Formula; Space group; System; Theory; Remark; (V_alloy − V_host) per C atom [Å³]
aluminum nitride; P6_3mc; ordered alloy with carbon at a site fraction x = 1/8 on the aluminum sublattice, wurtzite structure, neutral Al7CN8 supercell, space group Cm; DFT (r2SCAN); good to about 1 Å³; -5.5